DFT results

formula & space group & system & method & remark & result \\
\hline
Lu2ReC2 & Pnma & r2SCAN structure, axes b < a < c & LAK + Boltzmann transport with a constant mean free path & not checked against measurements & three-axis average of the transverse orbital MR at a field-mean free path product of 100 T nm 1.2 %; three-axis average of the transverse orbital MR at a field-mean free path product of 1000 T nm 33 %; orbital LMR at B × MFP = 100 T nm (mean of three axes) 0.57 %; orbital LMR at B × MFP = 1000 T nm (mean of three axes) 16 % \\
gaseous Ag(N2)⁻ & - & singlet, anion of: (dinitrogen)silver & ωB97X-D3(BJ) & - & harmonic wavenumber of normal mode 1 of 3 in order of increasing frequency 23 1/cm; harmonic wavenumber of normal mode 2 of 3 in order of increasing frequency 62 1/cm; harmonic wavenumber of normal mode 3 of 3 in order of increasing frequency 2495 1/cm \\